When the neutral lithium interstitial in α-CaF2 (24-atom cell, F-rich) is calculated with SevenNet-0 (machine-learned potential), the formation energy E_f is 2.25 eV.
When an In2AlAs3(11-20) slab (P3m1, trigonal) (4.2 Å film) is calculated with PBE, the E_vac − E_VBM is 5.25 eV.
When a half-Heusler ScNiSb(110) slab (8.5 Å film) is calculated with SevenNet-0+D3(BJ) (machine-learned potential), the surface energy per unit area is 1.55 J/m2.
We ran rev-vdW-DF2 on Sn2AsBr (Pmn21) and found that its hole conductivity effective mass (directional harmonic mean) is 0.324 mₑ.